DFT results

formula & case & theory & remark & core-level Si 2p binding-energy shift (relative to the mean line inside the Si without the defect) [eV] \\
\hline
Si4O5N2/Si(001) interface & Si atom (bonded to 1 F at 1.62 Å and 3 Si at 2.34 to 2.46 Å; bonded to the added F; 1.2 Å into the Si from the interface) at an O vacancy with added 2 F (charge 0; 1.5 Å into the amorphous Si4O5N2 from the interface) in a stack & HSE06 ΔSCF & atoms' shifts narrowly missed their lab check; one small model of the interface; the frozen core made Si's shifts 12% too large in test molecules & 1.21 \\